Computed values

Calculations on the reaction Mo(CO)6 → Mo(CO)5* + CO at a full inhibitor layer of butyltrihydroxysilane (bound by Si(nBu)(OH)3 + H* → SiC4H11O2* + H2O; 2.8 per nm²) on amorphous SiO₂ with 4.1 OH/nm² (1.45 nm² cell, gas at 10 Pa) with transition-state theory on ωB97M-V//r2SCAN+rVV10 (remark: not checked against measurements; from a constrained structure, not a true saddle; one patch of a glass that a learned potential made; the slab has a lower form; with estimated vibrations) yield a lg(k/s⁻¹) for the reaction starting from the adsorbed state, 250 °C of -3.3.
Calculations on Mn on the Si site (Mn(Si)) in β-N₄Si₃ (P6₃/m) (in its lowest form at each charge) with DD-r2SCAN (remark: not checked against measurements) yield a ΔV_rel (q = -2, E_F = E_V) of 11.9 Å^3 and a relaxation volume in charge state -2 with the Fermi level at the conduction band minimum of 7.4 Å^3.
Calculations on an In atom (bonded to 4 O at 1.98 to 2.12 Å) in underdense amorphous InGaZnO₄ of density 4.75 g/cm³ (defect-free, quenched sample 4) with r2SCAN with semicore states (remark: such values missed their lab check, which had only other elements; a learned potential made the glass) yield a ¹¹⁵In quadrupolar coupling constant C_Q of -362 MHz.
With RPBE//rev-vdW-DF2, we obtain for TiI₂ adsorbed on the Si/Ti-terminated Ti₅Si₃(0001) surface (remark: the same calculation in rev-vdW-DF2 missed its lab check; its magnetic state may differ from rev-vdW-DF2's; some starts fell apart, so it may be short-lived) a formation energy w.r.t. Ti(s) + HI(g) + H₂(g) of -4.13 eV.
With PBE0-D3(BJ)/SMD//B3LYP-D4 with no outer waters, we obtain for the aqueous conversion of [B(C2H4NO2)(OH)2] (tetrahedral, singlet, ligand bound by 1 amine N and 1 carboxyl O) to [B(C2H5NO2)(OH)3] (tetrahedral, singlet, ligand bound by 1 carboxyl O, protonated at amine N) (balanced by liquid water; ligand, in any protonation state: glycinate) (remark: not checked against measurements) a standard Gibbs energy change at 25 °C of 28.4 kJ mol⁻¹.
With r2SCAN-D4//ωB97X-D3(BJ), we obtain for the gas-phase dissociative electron attachment e⁻ + Mo(MeCp)(CO)2(NO) → Mo(MeCp)(CO)2⁻ + NO (remark: not checked against measurements) a thermodynamic threshold energy at 0 K of 2.16 eV.
With transition-state theory on r2SCAN+rVV10, we obtain for the reaction SiH4(g) + Cl* → H* + SiH3Cl(g) (exchange with a surface group; the two bonds swap partners) at a surface Si atom on chlorine-terminated Si(111) surface (1.15 nm² cell) (remark: not checked against measurements) a log rate (base 10, s⁻¹ per free site) with the gas at 1 Torr as the initial state, at 400 °C of -12.8, a log rate (base 10, s⁻¹ per free site) with the gas at 1 Torr as the initial state, at 600 °C of -9.3, a log rate (base 10, s⁻¹ per free site) with the gas at 1 Torr as the initial state, at 800 °C of -7.0 and a log rate (base 10, s⁻¹ per free site) with the gas at 1 Torr as the initial state, at 1000 °C of -5.5.
Calculations on the etch reaction ZnF2(s) + CH4(g) → ZnF(CH3)(g) + HF(g) of ZnF₂ bulk phase (P42/mnm) with HSE06-D3(BJ)//r2SCAN+rVV10 (remark: only r2SCAN+rVV10 has a lab check's verdict) yield a ΔE_overall per atom removed of 3.13 eV.
With r2SCAN + one-dimensional multiphonon theory with HSE06 coupling, we obtain for Hg on the Hf site (Hg(Hf)) in monoclinic HfO₂ (net spin 1 μB at charge -1 and 0 μB at charge -2) (remark: the host also self-traps holes; from an extrapolated curve; other routes probably dominate; near or past the s-wave limit, so it only shows fast capture; depends on where the coupling is taken; such values missed their lab check badly, and real capture can be far faster) a σ_p (direct multiphonon, 300 K, q = -2) of 3.6e-14 cm².
Calculations on the F–H complex (F(S)–Hᵢ) in molybdenite (MoS₂) (P6₃/mmc) (2H polytype, at the measured lattice, charge 0, atom: F with 2 Mo at 2.16 Å and 2 S at 2.68 Å, part of the defect) with r2SCAN ΔSCF (remark: such values missed their lab check, which had only other elements) yield a F 1s BE shift referenced to the fluorine-on-sulfur defect with charge -1 of 0.61 eV, an initial-state contribution to the F 1s core-level shift relative to substitutional F on the S site in charge state -1 of 0.50 eV and a final-state screening term in ΔE_B(F 1s) relative to F_S(q = -1) of 0.11 eV.
With LC-ωPBE-D3(BJ)/SMD//B3LYP-D4 with no outer waters, we obtain for the aqueous conversion of [Zr(C4H3O6)(OH)(H2O)3] (pentagonal bipyramidal, singlet, ligand bound by 1 alcohol O and 2 carboxyl O, protonated at alcohol O) to [Zr(C4H4O6)(OH)2(H2O)2] (octahedral, singlet, ligand bound by 2 carboxyl O, protonated at alcohol O ×2) (balanced by liquid water; ligand, in any protonation state: L-tartrate) (remark: not checked against measurements) a standard Gibbs energy change at 25 °C of 13.9 kJ mol⁻¹.
With PBEsol, we obtain for Zr-doped Cu(100) with 0.25 ML Zr substituted in the surface layer (remark: the added element's arrangement is assumed) an electron work function of 3.70 eV.